Simulation summary

With HSE06, we obtain for Y20Zr9N32 (R32) a theoretical E_gap of 1.56 eV.